Rb2Hg2PtBr8 (space group C2/m) by r2SCAN+rVV10 → principal EFG component Vzz at the Rb site -2.36 ×10²¹ V/m², EFG asymmetry (Rb) 0.39, absolute value of eQV_zz/h at the rubidium nucleus 7.61 MHz, maximum rubidium nuclear quadrupole resonance (NQR) frequency 3.90 MHz
thulium cobalt carbide TmCoC (space group #131) by r2SCAN → principal EFG component Vzz at the Co site -12.0 ×10²¹ V/m², EFG asymmetry (Co) 0.10, absolute value of eQV_zz/h at the cobalt nucleus 122 MHz, maximum cobalt nuclear quadrupole resonance (NQR) frequency 26.1 MHz, principal EFG component Vzz at the C site -2.65 ×10²¹ V/m², EFG asymmetry (C) 0.06
Ta-Mo-Ga compound Ta₂MoGa (space group #123) by r2SCAN → principal EFG component Vzz at the Ta site -18.9 ×10²¹ V/m², EFG asymmetry (Ta) 0.00, absolute value of eQV_zz/h at the tantalum nucleus 1452 MHz, maximum tantalum nuclear quadrupole resonance (NQR) frequency 311 MHz, principal EFG component Vzz at the Mo site 7.16 ×10²¹ V/m², EFG asymmetry (Mo) 0.00
NaVTeO₅ (space group #14) by r2SCAN → principal EFG component Vzz at the Na site -0.35 ×10²¹ V/m², EFG asymmetry (Na) 0.98, absolute value of eQV_zz/h at the sodium nucleus 0.874 MHz, maximum sodium nuclear quadrupole resonance (NQR) frequency 0.503 MHz, principal EFG component Vzz at the V site 2.65 ×10²¹ V/m², EFG asymmetry (V) 0.84
CrGePO (space group #129) by r2SCAN → principal EFG component Vzz at the Cr site -0.22 ×10²¹ V/m², EFG asymmetry (Cr) 0.21, absolute value of eQV_zz/h at the chromium nucleus 0.802 MHz, maximum chromium nuclear quadrupole resonance (NQR) frequency 0.404 MHz, principal EFG component Vzz at the Ge site -2.84 ×10²¹ V/m², EFG asymmetry (Ge) 0.04
calcium ruthenium gallium carbide Ca₂Ru₂Ga₂C (space group #12) by r2SCAN → principal EFG component Vzz at the Ca site -0.68 ×10²¹ V/m², EFG asymmetry (Ca) 0.30, absolute value of eQV_zz/h at the calcium nucleus 0.667 MHz, maximum calcium nuclear quadrupole resonance (NQR) frequency 0.142 MHz, principal EFG component Vzz at the Ru site 5.94 ×10²¹ V/m², EFG asymmetry (Ru) 0.63
AgCu2MnS4 (space group I-42m) by r2SCAN → principal EFG component Vzz at the Mn site -2.02 ×10²¹ V/m², EFG asymmetry (Mn) 0.00, absolute value of eQV_zz/h at the manganese nucleus 16.1 MHz, maximum manganese nuclear quadrupole resonance (NQR) frequency 4.83 MHz, principal EFG component Vzz at the S site 1.47 ×10²¹ V/m², EFG asymmetry (S) 0.30
ZnAl10O16 (space group R3m) by r2SCAN → principal EFG component Vzz at the Zn site 2.59 ×10²¹ V/m², EFG asymmetry (Zn) 0.00, absolute value of eQV_zz/h at the zinc nucleus 7.63 MHz, maximum zinc nuclear quadrupole resonance (NQR) frequency 2.29 MHz
Y2NiAu3 (space group Pmm2) by r2SCAN → principal EFG component Vzz at the Ni site -4.53 ×10²¹ V/m², EFG asymmetry (Ni) 0.92, absolute value of eQV_zz/h at the nickel nucleus 17.8 MHz, maximum nickel nuclear quadrupole resonance (NQR) frequency 10.1 MHz
cobalt nickel arsenide Co₃NiAs₁₂ (space group #148) by r2SCAN → principal EFG component Vzz at the Co site -2.22 ×10²¹ V/m², EFG asymmetry (Co) 0.39, absolute value of eQV_zz/h at the cobalt nucleus 22.5 MHz, maximum cobalt nuclear quadrupole resonance (NQR) frequency 4.75 MHz, principal EFG component Vzz at the Ni site -1.91 ×10²¹ V/m², EFG asymmetry (Ni) 0.00
Sr4NiRe2O12 (space group R-3m) by r2SCAN+U → principal EFG component Vzz at the Ni site -0.109 ×10²¹ V/m², EFG asymmetry (Ni) 0.00, absolute value of eQV_zz/h at the nickel nucleus 0.429 MHz, maximum nickel nuclear quadrupole resonance (NQR) frequency 0.214 MHz, principal EFG component Vzz at the Re site 3.79 ×10²¹ V/m², EFG asymmetry (Re) 0.00
Fe-Pd-Ag compound Fe₂Pd₈Ag (space group #12) by r2SCAN → principal EFG component Vzz at the Fe site -1.78 ×10²¹ V/m², EFG asymmetry (Fe) 0.06, principal EFG component Vzz at the Ag site -1.38 ×10²¹ V/m², EFG asymmetry (Ag) 0.46